First-principles data

## diamond cubic Si (Fd-3m, no. 227), vanadium interstitial, charge 0, spin 5/2, about Td symmetry, nucleus: V with 10 Si at 2.49 to 2.73 Å, part of the defect and with the most spin
DD-PBE0 on HSE06 geometries results
remark: not checked against measurements; the ground state is unsure
quadrupole coupling eQVzz/h of ⁵¹V: 0.00 MHz